Compound & Space group & Functional & ε$_{misfit}$ on ZnO(0001) (best match with symmetry retained) [%] & MCIA on ZnO(0001) (mismatch ≤ 2%) [Å²] & Epitaxial strain on ZnO(0001) (best simple symmetry-preserving lattice match) [%] & Misfit strain for the best simple lattice match to ZnO(0001) [%] \\
\hline
rock-salt HfN & Fm$\bar{3}$m & r2SCAN meta-GGA & 1.1 & 9.00 & 1.1 & 1.1 \\